Computed values

At the ωB97X-D3(BJ) level, the gas-phase abstraction Al(CH3CH(CH3)O)(CH3)2 + F → Al(CH3C(CH3)O)(CH3)2 + HF shows a partial atomic charge (Hirshfeld) on Al in product 1 of 0.62 e, a length of the newly formed F–H bond in the second product of 0.93 Å, a Mayer bond order (MBO) of the newly formed F–H bond in the second product of 0.97 and a Hirshfeld partial charge q(F) in the second product of -0.22 e.

According to ωB97X-D3(BJ), the abstraction by CF3 in the gas phase, Al(CH3CH(CH3)O)(CH3)2 + CF3 → Al(CH3C(CH3)O)(CH3)2 + CHF3 has a partial atomic charge (Hirshfeld) on Al in product 1 of 0.62 e, a length of the newly formed C–H bond in the second product of 1.10 Å, a Mayer bond order (MBO) of the newly formed C–H bond in the second product of 0.99 and a Hirshfeld partial charge q(C) in the second product of 0.21 e.